DFT results

compound  system  functional  remark  electrostatic potential offset between vacuum plateaus (top minus bottom) [mV]
parallel MgBr2/SnSe2 bilayer (MgBr2 on top) in AbC CaB stacking  site order bottom to top, uppercase = anion, coherently strained layers  rev-vdW-DF2  not checked against measurements  70.6
bilayer of HfSSe (S-Hf-Se from the bottom) on GaSe midway between AbbA BaC and AbbA CbA stacking  site order bottom to top, uppercase = anion, coherently strained layers  rev-vdW-DF2  not checked against measurements  -75.6